First-principles data

ferroelectric LiNbO3 (R3c), Br on O's site; r2SCAN meta-GGA; distance from the Br atom to its nearest neighbour, O (charge +7): 1.66 Å; displacement of the Br atom from the lattice site (charge +7): 2.05 Å; distance from the Br atom to its nearest neighbour, O (charge +5): 1.72 Å; displacement of the Br atom from the lattice site (charge +5): 1.54 Å; distance from the Br atom to its nearest neighbour, Li (charge +1): 2.27 Å; displacement of the Br atom from the lattice site (charge +1): 0.35 Å